First-principles data

Crystal  Space group  Theory  net spin moment [μ_B/atom]
B4C  P-1  r2SCAN+rVV10  0.0
NaTa2Mo2C4F  P4/nmm, no. 129  r2SCAN meta-GGA  0.0